Calculations on an IrGa contact on β-Ga2O3(001) with DFT-r2SCAN yield an interface energy per unit area of 0.84 J m⁻². With HSE06 + SOC, we obtain for the GaSb0.125As0.875/germanium heterojunction, coherently strained to (110)-oriented GaAs (remark: this method failed a lab check: barrier for electrons) a CBO (second layer − the first layer) of 0.004 eV. Calculations on P-3m1 Ti2O(0001) on Fd-3m C(111) with r²SCAN+rVV10 with HSE06 band edges (remark: this method failed a lab check: a barrier's change between two metals on one substrate) yield an n-type Schottky barrier of 4.17 eV and a p-type Schottky barrier of 1.14 eV. Calculations on cubic copper(I) bromide (100) with a tetragonal thorium oxysulfide (001) overlayer with r²SCAN+rVV10 with HSE06 band edges yield a VBO (film − the substrate) of -1.05 eV and a CBO (film − the substrate) of -1.39 eV.